Calculated properties

formula & case & functional & valence-band maximum (VBM) of the upper half-slab on the absolute vacuum scale [eV] & E$_{LUMO}$ − E$_{vac}$ for the upper half of the slab [eV] \\
\hline
initially bare (10$\bar{1}$0)-oriented GaN after a surface uptake of 6.1 × 10¹⁴ HCl/cm² & cell area 0.99 nm² & r²SCAN+rVV10 & -7.07 & -4.17 \\